Simulation summary

r2SCAN+rVV10 run on frolovite (CaB2O8H8) finished: elastic constant (C24) = -7.2 GPa, elastic constant (C25) = 4.7 GPa, elastic constant (C26) = 3.3 GPa, elastic constant (C34) = -7.9 GPa, elastic constant (C35) = -4.0 GPa, elastic constant (C36) = -4.8 GPa
r2SCAN+rVV10 run on MgBaSbH (P3m1) finished: bulk modulus = 37 GPa
r2SCAN+rVV10 shifted to the HSE06 gap run on MgSe (Pm-3n) finished: refractive index at long wavelengths = 1.91, electronic permittivity = 3.65, refractive index at 589 nm = 1.98, Abbe number = 19, onset of direct absorption at 1 per μm = 3.42 eV, theoretical onset above band gap = 0.05 eV; vs experiment: MgSe (halite type, Fm-3m): refractive index 2.48 (at 589 nm); MgSe (rock salt, Fm-3m): electronic permittivity 5.9
r2SCAN+rVV10 run on RhRb4SbCl12 (P4/mmm) finished: electron effective mass = 1.10 electron masses
r2SCAN run on AuBaGe2 (Cmcm) finished: volume = 26.3 Å³ per atom
r2SCAN run on PdCu2K3F9 (P4/mmm) finished: hole mass (in the ab plane) = 1.0 m_e
r2SCAN+U shifted to the HSE06 gap run on TaU3Rb2O12 (C2/m) finished: refractive index at 589 nm (perpendicular to the bc plane) = 2.01, refractive index at 589 nm (along b) = 2.02, refractive index at 589 nm (along c) = 2.02
r2SCAN shifted to the HSE06 gap run on Rb2GeTe3O12 (R-3m) finished: onset of direct absorption at 1 per μm = 3.53 eV, theoretical onset above band gap = 0.95 eV, onset of direct absorption at 10 per μm = 4.55 eV, direct absorption at 589 nm = 0.00 per μm, efficiency of an ideal solar cell 0.5 μm thick by direct absorption = 0.9 %